First-principles data

Formula	Symmetry	Functional	Remark	net spin moment [μ_B/atom]
tetragonal VReF₆	P4/mmm	r2SCAN+U	-	0.0
tetragonal SrNiRuAs₂	P4/nmm	r²SCAN	-	0.0
La2MnFeO6	P21/c	r²SCAN	-	0.0
rhombohedral ThI₂F₂	R-3m	r2SCAN+rVV10	-	0.0
hexagonal Sc₂PdAl₃	P6₃/mmc	r²SCAN	the magnetic order is undecided	0.2
hexagonal YAuSn	P6₃mc	r2SCAN+rVV10	-	0.0
Al7Se10	R32	HSE06	-	0.0
monoclinic copper metaphosphate	C2	r²SCAN	the magnetic order is undecided	0.1
thortveitite-type indium disilicate	-	PBE	-	0.0
triclinic Ti₄Si₂O₁₁	P-1	r²SCAN	-	0.1
tetragonal Tb₂AuCd	P4/mmm	r²SCAN	4f moments left out	0.0
trigonal Eu₂(BO₃)Br	P-3m1	PBE	-	2.0
hexagonal BeVN₂	P6₃mc	r²SCAN	the magnetic order is undecided	0.2
Na2B3O	Cmcm	r2SCAN+rVV10	-	0.0
monoclinic K₃PtO₂	C2/m	r²SCAN	the magnetic order is undecided	0.2
CsSrI3	Cmcm	rev-vdW-DF2	-	0.0
hexagonal dihafnium sulfide	P6₃/mmc	r2SCAN+rVV10	-	0.0
Cs4Na2Se3	C2/m	PBE	-	0.0
NbBr4	C2/m	r2SCAN+D4	-	0.0
orthorhombic CoSbTe	Pmn2₁	r²SCAN	-	0.0
CdPbPo2	P-421m	r2SCAN+rVV10	-	0.0
monoclinic K₂AgHgCl₆	P2₁/c	r2SCAN+rVV10	-	0.0
tetragonal Y₂HfO₄Cl₂	I4/mmm	r2SCAN+D4	-	0.0
monoclinic SbBr₂F	P2₁	r2SCAN+D4	-	0.0